PBE gives orthorhombic Zr3Ti4N7 (space group Immm, no. 71) a ΔEf of -1.70 eV/atom.

PBE+D3(BJ) predicts that rhombohedral ordered Sn0.9Si0.1 (space group R3m, no. 160) (remark: doubtful: it includes the strain energy of another functional's geometry) has a ΔEf of 0.06 eV/atom.

RPBE predicts that monoclinic HfWO4 (space group Pc, no. 7) (remark: doubtful: it includes the strain energy of another functional's geometry) has a ΔEf of -2.46 eV/atom.

PBEsol predicts that orthorhombic Pb2LaTaO6 (space group Pmm2, no. 25) (remark: doubtful: it includes the strain energy of another functional's geometry) has a ΔEf of -2.34 eV/atom.